r2SCAN+rVV10 with HSE06 band edges run on P6/mmm TiB2(10-12) on P42/mnm SnO2(100) (remark: this method failed a lab check: a barrier's change between two metals on one substrate) finished: electron barrier = -0.346 eV, hole barrier = 3.20 eV